Q: What does r²SCAN+rVV10 with HSE06 band edges give for a zirconium diselenide/WTeS heterobilayer?
A: The electron barrier from the lower sheet into the upper is -0.514 eV.

Q: What does r²SCAN+rVV10 give for I4/mmm In(101) on R-3m Bi(0001)?
A: The work of separation is 0.60 J/m², the shortest distance across is 3.15 Å and the contact potential is -0.14 eV.

Task: estimate the r²SCAN+rVV10 with dielectric-dependent hybrid r²SCAN band edges result for copper gallium telluride (103)/silver gallium selenide (103) (remark: not checked against measurements).
Answer: valence offset (film less substrate) 0.96 eV and conduction offset (film less substrate) 0.49 eV

Task: estimate the r2SCAN result for Pt/GaN junction, Pt(311) on GaN(10-10), with S_N at the interface (2.02×10¹⁴/cm²) (remark: a lone dopant may differ; an idealized interface; this method failed its lab check on Si and Ge).
Answer: shift of the electron barrier (doped less clean) -0.52 eV

Task: estimate the r²SCAN+rVV10 with HSE06 band edges result for aluminum(100)/monolayer antimonene (remark: this method failed a lab check: a barrier's change between two contacts, against spectra).
Answer: electron barrier 0.804 eV and hole barrier 0.665 eV

Q: What does r²SCAN+rVV10 give for P63/mmc Tb(0001) on P63/mmc CuScO2(10-10) (remark: this method failed a lab check: work of separation)?
A: The work of separation is 2.67 J/m².

Task: estimate the r²SCAN+rVV10 with HSE06 band edges result for vanadium dihydride (111) on an Ag2BaS2(0001) substrate (remark: this method failed a lab check: a barrier's change between two metals on one substrate).
Answer: electron barrier 1.19 eV and hole barrier 0.79 eV

Q: What does r2SCAN give for antimony on a-ZrO2 (remark: a learned potential made the glass)?
A: The work function of the parted electrode is 4.338 eV and the unrelaxed work of separation is 0.275 J/m².

Q: What does r²SCAN+rVV10 with HSE06 band edges give for vanadium nitride (100)/monolayer phosphorene (remark: this method failed a lab check: a barrier's change between two contacts, against spectra)?
A: The electron barrier is 0.254 eV and the hole barrier is 1.263 eV.

Task: estimate the r2SCAN result for Se-for-Ge/Si substitution at the NiSi0.5Ge0.5(010)/Si0.5Ge0.5(001) heterointerface (0.81×10¹⁴/cm²) (remark: a nearly equal site gives another shift; an idealized interface; this method failed its lab check).
Answer: segregation energy (from the interior of Si0.5Ge0.5) -1.29 eV, segregation energy (from the interior of NiSi0.5Ge0.5) -0.61 eV and shift of the electron barrier (doped less clean) -0.07 eV

Q: What does r²SCAN+rVV10 with HSE06 band edges give for Pm-3m BaZrO3(100) on P63/mmc BN(0001)?
A: The valence offset (film less substrate) is 0.40 eV and the conduction offset (film less substrate) is -0.44 eV.

Q: What does r²SCAN+rVV10 with HSE06 band edges give for P-3m1 Mg3Sb2(10-11) on I-42d CdSnP2(110)?
A: The valence offset (film less substrate) is 0.61 eV and the conduction offset (film less substrate) is -0.07 eV.

Task: estimate the r²SCAN+rVV10 with HSE06 band edges result for copper indium sulfide (110)/DyNiSb(110) (remark: 4f levels left out).
Answer: valence offset (film less substrate) -0.76 eV and conduction offset (film less substrate) -0.01 eV

Task: estimate the r²SCAN+rVV10 result for P63mc Ru7B3(11-20) on Cmcm InBr(110) (remark: this method failed a lab check: work of separation).
Answer: work of separation 1.60 J/m²

Q: What does r²SCAN+rVV10 give for hafnium disulfide (0001)/gallium antimonide (110)?
A: The work of separation is 0.23 J/m², the shortest distance across is 3.49 Å and the interface dipole is 0.70 eV.

Task: estimate the r²SCAN+rVV10 result for a MgPSe3/bismuth oxybromide heterobilayer.
Answer: binding energy 11.13 meV/Å², spacing 3.518 Å and interface dipole 0.031 eV

Q: What does r²SCAN+rVV10 with HSE06 band edges give for vanadium aluminum carbide (10-10) on a SrBi2O4(100) substrate (remark: this method failed a lab check: a barrier's change between two metals on one substrate)?
A: The electron barrier is 0.44 eV and the hole barrier is 3.09 eV.

Q: What does r²SCAN+rVV10 give for AlInP2(001) [zincblende (100)]/zinc tin arsenide (100), fit 4?
A: The shortest distance across is 2.35 Å.

Q: What does r²SCAN with hybrid band edges give for the a-Hf2Y2O7–gallium nitride interface (remark: a learned potential made the glass; this method failed a lab check: barrier for electrons)?
A: The electron barrier is 1.725 eV.

Task: estimate the r2SCAN result for vanadium tetraphosphide on InAlAs2(001).
Answer: interface energy 1.01 J/m²

Q: What does r²SCAN+rVV10 give for magnesium sulfide (100)/iron diphosphide (101)?
A: The work of separation is 0.72 J/m², the shortest distance across is 2.27 Å and the interface dipole is -0.97 eV.

Q: What does r²SCAN+rVV10 with HSE06 band edges give for Ti2AlC(0001) on a magnesium oxide (100) substrate (remark: this method failed a lab check: a barrier's change between two metals on one substrate)?
A: The electron barrier is 2.32 eV and the hole barrier is 4.37 eV.

Q: What does r²SCAN+rVV10 give for lead zirconate (001) (distorted by relaxation)/molybdenum mononitride (10-10) (remark: this method missed its lab check)?
A: The electronic permittivity of the film along the normal is 5.75.

Task: estimate the HSE06 with spin–orbit coupling result for the In0.5625Al0.4375As0.4375P0.5625–In0.25Ga0.75As0.75P0.25 heterointerface on a (001) GaAs substrate.
Answer: electron barrier from the first layer into the second -0.343 eV, hole barrier from the first layer into the second -0.330 eV, computed first layer's gap 1.901 eV and computed second layer's gap 1.229 eV

Task: estimate the r²SCAN+rVV10 result for titanium disilicide (010) [Cmcm]/germanium(100) (remark: this method failed a lab check: work of separation).
Answer: work of separation 1.98 J/m²

Task: estimate the r²SCAN+rVV10 with dielectric-dependent hybrid r²SCAN band edges result for I-42d MgGeAs2(110) on I-42d CdSiAs2(110) (remark: not checked against measurements).
Answer: valence offset (film less substrate) -0.16 eV and conduction offset (film less substrate) -0.02 eV

Q: What does r²SCAN+rVV10 with HSE06 band edges give for R-3m ScAlCO(01-12) on R-3 TiNb3O6(11-20)?
A: The valence offset (film less substrate) is 0.94 eV and the conduction offset (film less substrate) is 0.76 eV.

Task: estimate the r2SCAN result for YAu on 4H-SiC(0001).
Answer: interface energy 1.28 J/m²

Task: estimate the HSE06 result for Sb_Si substitutional impurity at the Er3Si5(0001)∥Si(111) interface (1.3×10¹⁴/cm²) (remark: a lone dopant may differ; an idealized interface; the same calculation in r2SCAN failed its lab check).
Answer: energy relative to the main interface site (in place of Si, in the interior of Si) 0.87 eV, energy relative to the main interface site (in place of Si, in the third atomic layer of Si) 0.78 eV, energy relative to the main interface site (in place of Si, in the first atomic layer of Si) 0.07 eV, energy relative to the main interface site (in place of Si, in the second atomic layer of Er3Si5) 0.00 eV and energy relative to the main interface site (in place of Si, in the interior of Er3Si5) -0.46 eV

Q: What does r²SCAN+rVV10 give for Pm-3m LaAlO3(100) on P4/nmm SnO(001)?
A: The work of separation is 0.69 J/m², the shortest distance across is 2.11 Å and the interface dipole is -1.40 eV.

Q: What does r²SCAN+rVV10 give for platinum silicide (101)/platinum dioxide (010) (remark: this method failed a lab check: work of separation)?
A: The work of separation is 2.97 J/m².

Q: What does r²SCAN+rVV10 give for cobalt aluminide (110) bonded to tantalum disilicide (0001)?
A: The work of separation is 4.23 J/m², the work of adhesion (at most twice the metal's surface energy) is 4.23 J/m², the contact angle is 54 degrees and the spacing is 2.07 Å.